{"formula": "SiH3SiH* dissociation to SiH3* and SiH* on the silicon-terminated (021) surface of C49-phase TiSi2 (a < c < b setting)", "xc": "rev-vdW-DF2", "breaking Si–Si bond length in the transition state [angstrom]": 2.68, "absolute value of the transition-state imaginary frequency, frozen slab [cm-1]": 61, "q_Bader(ads) at the TS [e]": -0.46, "ZPE correction to Ea,fwd [eV]": -0.03}